Simulation summary

intermetallic SrPd₄Bi₂ [I4/mcm], neutral bismuth-on-palladium antisite, 28-atom cell by r²SCAN+D3(BJ)-ATM+SOC -> density of electronic states g(E) within roughly 0.4 eV on either side of the Fermi level 0.473 states/eV per atom
Ge3 Se4 Sn3 Te2 [Cm], bismuth-for-tellurium substitution (next to 4 Ge and 2 Sn), 1 in 6 by mBJ -> calculated energy gap between occupied and unoccupied states 0.000 eV